DFT results

* PtNi₂, (001)-oriented film, thickness of about 11 Å, with substitution of the outermost Ni by Fe: HSE06 (remark: doubtful: the cells may be in different spin or electronic states, so their differences needn't come from the stated change) electronic density of states near the Fermi level (within about 0.2 eV) 0.411 states/eV per atom, spin polarisation of the electronic states near the Fermi level -45.72 %, maximum spin magnetic moment on a single atom 3.619 μB
* V₂Pd (P4/nmm, #129), (100)-oriented surface, 5.9 Å thin film: PBEsol electronic density of states near the Fermi level (within about 0.2 eV) 1.270 states/eV per atom, spin polarisation of the electronic states near the Fermi level -1.21 %, maximum spin magnetic moment on a single atom 1.083 μB
* NiIn₂ (Fddd, #70), (100)-oriented surface, 7.9 Å thin film: HSE12 electronic density of states near the Fermi level (within about 0.2 eV) 0.330 states/eV per atom
* Al₄GaN₃As₂ (P1, #1): LDA (remark: doubtful: it includes the strain energy of another functional's geometry) enthalpy of formation -0.87 eV atom⁻¹
* Y₅RhAu₄ (P4/mmm, #123): r2SCAN+SOC (remark: doubtful: it includes the strain energy of another functional's geometry) enthalpy of formation -0.94 eV atom⁻¹
* Pb4O2SBr2 (C2/m): LDA (remark: doubtful: it includes the strain energy of another functional's geometry) enthalpy of formation -1.19 eV atom⁻¹
* Pb₄S₃Se (Pmm2, #25), V_Se⁰ center, 32-atom supercell: HISS computed occupied-unoccupied gap 0.000 eV
* Pt₃SSe₃Te₂ (Cm, #8): PBEsol enthalpy of formation -0.39 eV atom⁻¹
* PdCoSb₄ (P2₁/c, #14): MACE-MPA-0 (machine-learned potential) mean atomic volume 21.8 Å³ per atom
* Ni₂ZrGe₂ (P4/nmm, #129), (100)-oriented surface, 3.8 Å thin film: r2SCAN electronic density of states near the Fermi level (within about 0.2 eV) 0.846 states/eV per atom
* Sr₄CaO₅ (I4/m, #87): rigid-ion Morse (force field) mean atomic volume 16.3 Å³ per atom
* InAl₂As₃ (Pmn2₁, #31): r2SCAN+rVV10 hole effective mass mh* harmonically averaged over directions 0.357 mₑ